{"formula": "GePt6Sb", "sg": "I4mm", "xc": "PET-OMAD-S (machine-learned potential)", "B_0 [GPa]": 194}